compound, case, method, remark, result
wet-etch step in which aqueous F⁻ breaks the Mo-N bond of MoO2(OH)-NHMoO2OH (a surface cluster model of surface-oxidized molybdenum nitride), "plus 3 explicit H2O, etchant conc. 1 M, route beginning with attachment of the incoming group to the metal", ωB97M-V/SMD//B3LYP-D4, "this method missed its lab check; includes the metal's uptake of water; the metal may hold too few waters; forms with a further bridge, which can be much lower, were left out", "Gibbs energy of the reactant complex relative to the separated reactants (25 °C) -16.9 kJ/mol; Gibbs energy of the first transition state relative to the separated reactants (Mo-F forms and H transfer, 25 °C) -16.7 kJ/mol; Gibbs energy of the intermediate relative to the separated reactants (with the bond whole and a new group other than water on the metal, 25 °C) -50.3 kJ/mol; Gibbs energy of the second transition state relative to the separated reactants (Mo-N breaks, 25 °C) -23.3 kJ/mol; Gibbs energy of the product complex relative to the separated reactants (25 °C) -88.0 kJ/mol"
the aqueous cleavage of the Si-N bond of Si(NHSiH3)2(OH)-NHSiH3 (a cluster model of silicon nitride) by H2O2 (keeping its O-O bond), "3 further explicit waters, etchant at 1 mol/L, associative path", ωB97M-V/SMD//B3LYP-D4, this method missed its lab check, "Gibbs energy of the reactant complex relative to the separated reactants (25 °C) 23.1 kJ/mol; Gibbs energy of the first transition state relative to the separated reactants (Si-O forms, 25 °C) 95.2 kJ/mol; Gibbs energy of the intermediate relative to the separated reactants (adduct, 25 °C) 40.4 kJ/mol; Gibbs energy of the second transition state relative to the separated reactants (Si-N breaks, 25 °C) 40.6 kJ/mol; Gibbs energy of the product complex relative to the separated reactants (25 °C) 5.1 kJ/mol"
acid hydrolysis of the Zn–S bond in the ZnS cluster model Zn(OH)(H2O)2-SH by aqueous H3O⁺, "explicit solvation by 3 extra waters, 1 molar etchant, hydrolytic mechanism", LC-ωPBE-D3(BJ)/SMD//B3LYP-D4, this method missed its lab check; includes the metal's uptake of water; the metal may hold too few waters, "Gibbs energy of the reactant complex relative to the separated reactants (25 °C) -39.4 kJ/mol; Gibbs energy of the transition state relative to the separated reactants (Zn-S breaks, 25 °C) 25.6 kJ/mol; Gibbs energy of the product complex relative to the separated reactants (25 °C) 4.4 kJ/mol"
the aqueous cleavage of the Si-N bond of SiF3-NHSiH3 (a cluster model of silicon nitride) by F⁻, "2 further explicit waters, etchant at 1 mol/L, associative path", LC-ωPBE-D3(BJ)/SMD//B3LYP-D4, this method missed its lab check, "Gibbs energy of the reactant complex relative to the separated reactants (25 °C) 17.7 kJ/mol; Gibbs energy of the first transition state relative to the separated reactants (Si-F forms, 25 °C) 19.7 kJ/mol; Gibbs energy of the first intermediate relative to the separated reactants (adduct, 25 °C) -42.2 kJ/mol; Gibbs energy of the second intermediate relative to the separated reactants (adduct, 25 °C) -5.3 kJ/mol; Gibbs energy of the third transition state relative to the separated reactants (2 H transfers, 25 °C) 2.6 kJ/mol; Gibbs energy of the third intermediate relative to the separated reactants (adduct, 25 °C) -64.5 kJ/mol"
the aqueous cleavage of the Hf-N bond of HfF3-NHHf(OH)3 (a cluster model of the oxidised surface of a nitride of Hf) by F⁻, "3 further explicit waters, etchant at 1 mol/L, a path on which the metal first binds the new group", PBE0-D3(BJ)/SMD//B3LYP-D4, "this method missed its lab check; includes the metal's uptake of water; the metal may hold too few waters; forms with a further bridge, which can be much lower, were left out", "Gibbs energy of the reactant complex relative to the separated reactants (25 °C) -141.6 kJ/mol; Gibbs energy of the first transition state relative to the separated reactants (Hf-F forms, 25 °C) -124.6 kJ/mol; Gibbs energy of the intermediate relative to the separated reactants (with the bond whole and a new group other than water on the metal, 25 °C) -206.1 kJ/mol; Gibbs energy of the second transition state relative to the separated reactants (Hf-N breaks, 25 °C) -114.6 kJ/mol; Gibbs energy of the product complex relative to the separated reactants (25 °C) -233.7 kJ/mol"
aqueous-phase attack of the OH⁻ ion that cleaves the Si–N bond of SiF3-NHSiH3 (a cluster representing silicon nitride), "no further explicit waters, etchant at 1 mol/L, associative path", DLPNO-CCSD(T)/CBS//B3LYP-D4 plus ωB97M-V/SMD solvation, "this method missed its lab check; with so few waters the separated reactants lie too high, so the etchant seems too reactive", "Gibbs energy of the reactant complex relative to the separated reactants (25 °C) -45.8 kJ/mol; Gibbs energy of the first transition state relative to the separated reactants (Si-O forms and H transfer, 25 °C) 10.9 kJ/mol; Gibbs energy of the intermediate relative to the separated reactants (adduct, 25 °C) -125.9 kJ/mol; Gibbs energy of the second transition state relative to the separated reactants (Si-N breaks and H transfer, 25 °C) -6.7 kJ/mol; Gibbs energy of the product complex relative to the separated reactants (25 °C) -102.7 kJ/mol"
aqueous cleavage of the Si-Si bond of SiH(OSiH3)2-SiH3 (a cluster model of silicon's native oxide) by F⁻ with NH4⁺, associative route in 1 M pre-associated etchant with 3 extra explicit solvent waters, LC-ωPBE-D3(BJ)/SMD//B3LYP-D4, this method missed its lab check, "Gibbs energy of the reactant complex relative to the separated reactants (25 °C) 25.3 kJ/mol; Gibbs energy of the first transition state relative to the separated reactants (Si-F forms, 25 °C) 43.4 kJ/mol; Gibbs energy of the first intermediate relative to the separated reactants (adduct, 25 °C) 30.9 kJ/mol; Gibbs energy of the second transition state relative to the separated reactants (Si-Si breaks, 25 °C) 71.9 kJ/mol; Gibbs energy of the second intermediate relative to the separated reactants (with the bond broken and a new group on the center, 25 °C) 59.0 kJ/mol; Gibbs energy of the third transition state relative to the separated reactants (2 H transfers, 25 °C) 69.2 kJ/mol"
"Si-H scission by HF (aq., SiH(GeH3)(OH)-H cluster for SiGe)", "3 additional explicit H₂O, etchant at 1 mol L⁻¹, associative reaction path", ωB97M-V/C-PCM//B3LYP-D4, this method missed its lab check, "Gibbs energy of the reactant complex relative to the separated reactants (25 °C) 24.8 kJ/mol; Gibbs energy of the intermediate relative to the separated reactants (adduct, 25 °C) 63.9 kJ/mol; Gibbs energy of the second transition state relative to the separated reactants (Si-H breaks and H transfer, 25 °C) 73.5 kJ/mol; Gibbs energy of the product complex relative to the separated reactants (25 °C) -70.8 kJ/mol"
the aqueous oxidation of the Ge-Si bond of GeH(OH)2-SiH3 (a cluster model of SiGe) by H2O2 with HF, "3 further explicit waters, etchant at 1 mol/L, its parts already together, multistep oxidation", LC-ωPBE-D3(BJ)/SMD//B3LYP-D4, this method missed its lab check, "Gibbs energy of the reactant complex relative to the separated reactants (25 °C) 10.9 kJ/mol; Gibbs energy of the first transition state relative to the separated reactants (Si-F forms, Ge-Si breaks and 4 H transfers, 25 °C) 50.5 kJ/mol; Gibbs energy of the first intermediate relative to the separated reactants (with the bond broken and nothing in its place, 25 °C) 35.8 kJ/mol; Gibbs energy of the second intermediate relative to the separated reactants (with the bond broken and nothing in its place, 25 °C) 29.1 kJ/mol; Gibbs energy of the third transition state relative to the separated reactants (2 H transfers, 25 °C) 35.6 kJ/mol; Gibbs energy of the third intermediate relative to the separated reactants (with the bond broken and nothing in its place, 25 °C) 33.4 kJ/mol"
"breaking of the Ga-O bond in a cluster model of Ga2O3, GaF2(H2O)-OGa(OH)2(H2O), on reaction with HF in the aqueous phase", "plus 3 explicit H2O, etchant conc. 1 M, route beginning with attachment of the incoming group to the metal", ωB97M-V/SMD//B3LYP-D4, "this method missed its lab check; includes the metal's uptake of water; the metal may hold too few waters; forms with a further bridge, which can be much lower, were left out", "Gibbs energy of the reactant complex relative to the separated reactants (25 °C) -33.1 kJ/mol; Gibbs energy of the first transition state relative to the separated reactants (Ga-F forms and H transfer, 25 °C) -9.7 kJ/mol; Gibbs energy of the intermediate relative to the separated reactants (with the bond whole and a new group other than water on the metal, 25 °C) -50.6 kJ/mol; Gibbs energy of the product complex relative to the separated reactants (25 °C) -30.6 kJ/mol"
wet-etch step in which aqueous Cl⁻ breaks the Ti-N bond of Ti(OH)3-NHTi(OH)3 (a surface cluster model of surface-oxidized titanium nitride), "plus 3 explicit H2O, etchant conc. 1 M, route beginning with attachment of the incoming group to the metal", PBE0-D3(BJ)/SMD//B3LYP-D4, "this method missed its lab check; includes the metal's uptake of water; the metal may hold too few waters; forms with a further bridge, which can be much lower, were left out", "Gibbs energy of the reactant complex relative to the separated reactants (25 °C) -10.0 kJ/mol; Gibbs energy of the first transition state relative to the separated reactants (Ti-Cl forms, 25 °C) -2.5 kJ/mol; Gibbs energy of the intermediate relative to the separated reactants (with the bond whole and a new group other than water on the metal, 25 °C) -18.0 kJ/mol; Gibbs energy of the second transition state relative to the separated reactants (Ti-N breaks, 25 °C) 10.8 kJ/mol; Gibbs energy of the product complex relative to the separated reactants (25 °C) -59.8 kJ/mol"
Si-O bond breaking by H2O in the water-solvated Si(OH)2F-OSiH3 cluster model of SiO2, "associative pathway in pure water, 2 extra explicit H2O", ωB97M-V/SMD//B3LYP-D4, this method missed its lab check, "Gibbs energy of the reactant complex relative to the separated reactants (25 °C) 10.1 kJ/mol; Gibbs energy of the first transition state relative to the separated reactants (Si-O forms, 25 °C) 38.9 kJ/mol; Gibbs energy of the first intermediate relative to the separated reactants (adduct, 25 °C) 35.9 kJ/mol; Gibbs energy of the second intermediate relative to the separated reactants (adduct, 25 °C) 62.2 kJ/mol; Gibbs energy of the third intermediate relative to the separated reactants (adduct, 25 °C) 49.9 kJ/mol; Gibbs energy of the fourth transition state relative to the separated reactants (Si-O breaks, 25 °C) 51.1 kJ/mol"